Calculated properties

crystal & symmetry & method & remark & directionally averaged hole effective mass (harmonic mean) [m_0] \\
\hline
Cs$_3$RbCu$_2$AsP & Pm & r²SCAN+D3(BJ) & - & 1.116 \\
Al4PAs3 & Pmm2 & rSCAN & doubtful & 0.320 \\
Li2SrBr4 & C2/m & MN15-L & - & 1.405 \\
Ca$_2$MgTe$_3$ & Cc & DFT-PBEsol & doubtful & 4.940 \\
LiNbPtZn & F-43m & MVS & - & 0.236 \\
β-Co2As2O7 & C2/m & mBJ & doubtful & 5.385 \\
SrCu2O4 & Pmna & DFT-PBEsol & doubtful: two programs disagree under PBEsol & 2.434 \\
SrCaCdAsP & Cmc2$_1$ & HISS+SOC & - & 0.273 \\